Computed values

w-ZnO:Mg with Mg at 66.7% of cation sites, ε = -1% (biaxial), (0001) film, Mg$_{32}$Zn$_{16}$O$_{48}$ SQS supercell, collective wurtzite-to-wurtzite inversion via the layered-hexagonal geometry by r2SCAN -> spontaneous polarization P$_s$ (half the switched charge along c) 83.1 μC/cm²
wurtzite GaN with Mg on 4.17% of the cation sites and O on 4.17% of the anion sites, stress-free, one quasi-random Ga46Mg2N46O2 cell, uniform polarization reversal through the layered hexagonal structure by r2SCAN -> spontaneous polarization P$_s$ (half the switched charge along c) 130.3 μC/cm²